- ordered Hf₀.₅Zr₀.₅O₂ in No. 7, zinc substituting for hafnium, polar orthorhombic phase, Hf and Zr in alternate (001) planes, charge -1, spin 1/2, about C1 symmetry, nucleus: O with 1 Hf at 2.00 Å, 1 Zr at 2.09 Å and 1 Zn at 2.16 Å, 2.68 Å from the atom with the most spin: PBEsol on HSE06 geometries (remark: this charge is never the stable one) isotropic ¹⁷O hyperfine coupling a -6.68 MHz, axial ¹⁷O hyperfine coupling b (A∥ = a + 2b) -15.1 MHz, net spin on the atom (in its Voronoi cell) 0.097 electrons
- amorphous sp²-bonded BN, reaction B-N + HBr → B-Br + H-N of one molecule with one B-N bond, at one 1.48 Å bond picked as typical, with the attacked B bonded to 3 N, and the leaving N to 3 B at angles of 105° and 108° to the bond: r2SCAN on r2SCAN+rVV10 geometries (remark: the same calculation in r2SCAN+rVV10 missed its lab check on reaction energies; the glass is a bond-switching model) reaction energy (from the free gas and the empty glass, negative if favourable) 2.70 eV
- SiO₂ on polar 4H-SiC surfaces, added Sb atom (bonded to 3 C at 2.14 to 2.19 Å; 0.3 Å into the 4H-SiC from the interface at the Si face (0001) of 4H-SiC) at a Si dangling bond (backed by three C) with Sb in place of the Si (charge 0; 0.3 Å into the 4H-SiC from the interface at the Si face (0001) of 4H-SiC) in a stack: PBEsol ΔSCF on HSE06 geometries (remark: atoms' shifts narrowly missed their lab check; one small model of the interface) difference of the Sb 3d binding energy from that of gaseous SbH3 (the solid's counted from the valence band maximum of 4H-SiC, and the gas's from the vacuum level) -7.90 eV
- 4H-SiC(0001), with one OH on each top Si atom, ordered monolayer of the silanetriol C11H24O3Si (O-H* + R-Si(OH)3 → O-Si(OH)2R* + H2O, R = undec-10-enyl), 3.49 molecules per nm², 2 per cell: r2SCAN+rVV10 on rev-vdW-DF2 geometries (remark: not checked against measurements; on the hexagonally stacked one of this polytype's two terraces; the silanes aren't cross-linked) reaction energy per molecule (from the uncoated surface and the gas, negative if favourable) -1.19 eV
- Si0.5Ge0.5(100)-(2×1), with one H on each dimer atom, etch step H2O2(g) → H2O (near the surface, with no covalent bond to it) + O (on a further Ge and its neighbour Ge), with the surface's Ge-Ge and Ge-Ge parted (the first reaction of H2O2 near the Ge-Ge back bond of (*Ge)(*Si)(*SiH)GeH), near the site: one Ge that starts bonded to Si at 2.38, Ge at 2.44, Ge at 2.44 and Ge at 2.46 Å, 1.22 nm² cell: r2SCAN+rVV10 (remark: not checked against measurements; one random arrangement of the alloy) adsorption energy before reaction (negative if bound) -0.30 eV, reaction energy (from the separated reactants to the product) -1.50 eV
- formation of IrCl(CO)₂* and CO* from IrCl(CO)₃* on the Al/Ir-terminated (110) facet of IrAl already carrying 15.6 Ir adatoms per nm², in-plane cell area 1.02 nm²: harmonic transition-state theory on optB88-vdW//rev-vdW-DF2 (remark: the same calculation in rev-vdW-DF2 missed its lab check on clean surfaces' barriers; it may split as it lands; the barrier may be far too high, as the path may not begin at the reactant's lowest pose; may be too fast, as any rise to the separated fragments isn't counted) log10 of the forward rate constant in s⁻¹ (200 °C) 7.7, log10 of the forward rate constant in s⁻¹ (300 °C) 8.7, log10 of the forward rate constant in s⁻¹ (400 °C) 9.3
- boundary diffusion of Zr along the commensurate (coincidence) Cu(111)/3C-SiC(111) interface, Si termination, commensurate 13:9 interface supercell, rotated 13.9°, SiC strained -1.4%/-1.4%: RPBE (remark: the same calculation in r2SCAN missed its lab check; an idealized interface) energy of the substitutional Zr above the most stable state of Zr there 0.00 eV
- 2H-MoS2 (P63/mmc) with Re on 3.12% of the Mo sites (5.8×10²⁰ cm⁻³), bulk layered crystal, periodic array of neutral dopants, at the undoped r2SCAN+rVV10 lattice, no spin-orbit coupling: r2SCAN on r2SCAN+rVV10 geometries (remark: not checked against measurements) shift of the valence band edge on doping (aligned at the host's cores) -0.027 eV, spectral weight kept by the valence band edge 99 %, share of the valence band edge on Re 1.7 %, shift of the conduction band edge on doping (aligned at the host's cores) -0.032 eV, spectral weight kept by the conduction band edge 88 %, share of the conduction band edge on Re 6.8 %
- amorphous In-Ga-Zn oxide (In:Ga:Zn = 4:1:1), In atom (neighbours O at 2.04, 2.09, 2.15 and 2.16 Å; H at 1.86 Å; nearest metal Ga at 3.15 Å; 1.86 Å from the defect) at interstitial H (charge -1; as H on metal; nearest metals In at 1.9 Å, In at 2.0 Å, In at 2.7 Å, In at 2.9 Å and In at 3.5 Å): LAK on r2SCAN geometries (remark: such values missed their lab check, which had only other elements; a learned potential made the glass; usually not the lowest form at this charge) quadrupole coupling C_Q of ¹¹⁵In 242 MHz, field-gradient asymmetry η 0.10
- V in No. 229, bound vacancy–chlorine pair, Cl in 10-fold V coordination: RPBE on rescaled r2SCAN geometries (remark: not checked against measurements; run without spin, though r2SCAN would give the crystal moments) binding energy of interstitial Cl to the vacancy (positive if they attract, without zero-point energy) 2.32 eV, binding energy of interstitial Cl to the vacancy (positive if they attract, with zero-point energy from r2SCAN) 2.36 eV
- Cl diffusion along the coincidence interface of Cu(111) with Al-terminated wurtzite AlN(0001), commensurate 13:9 interface supercell, rotated 13.9°, AlN strained -2.2%/-2.2%: DFT-r2SCAN (remark: this method missed its lab check; an idealized interface) migration barrier of the Cl interstitial or interstitialcy (along [-101]) 0.71 eV, migration barrier of the Cl interstitial or interstitialcy (along [1-21]) 0.71 eV
- rutile TiO2 with 3 Ta for Ti and 1 Li for Ti in 16 formula units, lowest arrangement found, stress-free, space group Cm, the ideal rutile cell's axes a ≤ b: DFT (LDA) (remark: the same calculation in PBEsol on the r2SCAN+rVV10 structure missed its lab check; the rutile cell can't hold a distortion that may lower it) optical permittivity along a 6.76, optical permittivity along b 6.76, optical permittivity along c 7.91
- aqueous half-reaction [Cu(C₂H₃O₃)(H₂O)₄]⁺ + e⁻ → [Cu(C₂H₃O₃)(H₂O)] + 3 H₂O, ligand, in any protonation state: glycolate: PBE0-D3(BJ)/SMD//B3LYP-D4 with no outer waters and a literature proton hydration energy (remark: the same calculation in ωB97M-V/SMD missed its lab check; the method's mean absolute error on like measurements is 0.38 V) standard reduction potential vs SHE 0.38 V
- Mo₃Si in No. 223, lithium interstitial: RPBE on r2SCAN geometries (remark: not checked against measurements) solution energy (against bulk Li) 5.02 eV
- Cu in Fm-3m, Mn-Mn pair (Mn on Cu's site), 108-site supercell, 3.55 Å apart, on lattice sites 3.57 Å apart, sharing 4 host neighbours, parallel moments: RPBE on rescaled r2SCAN geometries (remark: the same calculation in r2SCAN missed its lab check on indium's pairs in Cu and Ag) binding energy (positive if they attract) 0.042 eV
- CH₃N(CH₂)CH₂CH₂N* dissociation to CH₂N(CH₂)CH₂CH₂N* + H* on the CoSi₂(110) surface exposing both Co and Si: harmonic transition-state theory on RPBE//rev-vdW-DF2 log10 of the forward rate constant in s⁻¹ (200 °C) 0.7, log10 of the forward rate constant in s⁻¹ (300 °C) 2.8, log10 of the forward rate constant in s⁻¹ (400 °C) 4.3, log10 of the backward rate constant in s⁻¹ (300 °C, per site at unit coverages) 5.9